At the optB88-vdW//rev-vdW-DF2 level, Ti(CH3)2Cp2 adsorbed on Si-terminated C54-TiSi2(111) (remark: the same calculation in rev-vdW-DF2 missed its lab check) shows a ΔE_ads (negative for stable adsorption) of -0.81 eV and a formation energy (reference species: Ti(s), CH₄(g), H₂(g)) of 10.47 eV.
According to ωB97X-D3(BJ), gaseous InCl(OMe) (name: chloro(methoxo)indium) has an In–Cl interatomic distance of 2.343 Å, an In–O interatomic distance of 1.997 Å and a Cl–In–O interatomic angle of 114 °.
At the HSE06 level, interstitial C near the interface of SiO₂ with the ±c faces of 4H-SiC (1.0 Å into the amorphous SiO2 from interface 1, the Si face, (0001), of 4H-SiC against SiO2, bonded to 1 H + 1 O + 1 Si at charge +2, bonded to 1 O + 3 Si at charge -2) (remark: one site in one model; a metastable level; the defect moves or rebonds away from this site; this method missed its lab check) shows a vertical transition level for charge +2 to +1 above the VBM of 4H-SiC of 1.67 eV, an E_relax after vertical transition (+2 → +1) of 1.06 eV and a mass-weighted displacement ΔQ between charge states +2 and +1 of 3.9 amu^½ Å.
According to r²SCAN-D4//ωB97X-D3(BJ), e + NbO₂(OH) → OH + NbO₂+ + 2e (dissociative ionization, gas phase) (remark: not checked against measurements) has a 0 K thermochemical threshold energy of 12.74 eV.
At the PBE0-D3(BJ) level, gaseous Al(NMe2)3 shows a molecular dipole of 0.00 D, an E_HOMO of -5.92 eV, a theoretical E_gap (HOMO-LUMO) of 5.60 eV, an E_ZPE of 648.9 kJ mol⁻¹, a S°(298 K) of 486 J/(mol K) and a harmonic ν̃ of the most intense IR band of 2967 cm⁻¹.
At the optB88-vdW//r²SCAN+rVV10 level, AsH3 adsorbed on dried a-SiO₂ with strained, exposed Si sites and 1.4 free OH/nm² (1.45 nm² surface unit cell) (remark: not checked against measurements; one patch of a glass that a learned potential made; the slab has a lower form) shows a non-dissociative adsorption energy (negative if bound) of -0.42 eV.
At the r²SCAN + T-matrix and Boltzmann transport level, a substitutional N dopant (N_C) in C (space group Fd3̄m) (1×10²⁰ cm⁻³ of defects in the -1 charge state, neglecting phonon-carrier scattering) (remark: this method missed its lab check on dopants that give free carriers) shows a lattice thermal conductivity reduction at room temperature of 61 % and a 300 K thermal resistivity rise due to defects of 0.65 m K/kW.
According to ωB97X-D3(BJ), the transition state of the gas-phase ligand exchange SiH2Cl2 + Zn(C2H5)2 → SiHCl2CH2CH3 + ZnH(C2H5) (singlet path) has a length of the breaking Si–H bond of 1.61 Å, an order of the breaking silicon-hydrogen bond from Mayer analysis of 0.52, a length of the breaking Zn–C bond of 2.19 Å, an order of the breaking zinc-carbon bond from Mayer analysis of 0.36, a r(Si–C) for the bond being formed of 2.12 Å and a Mayer bond order of the forming Si-C bond of 0.70.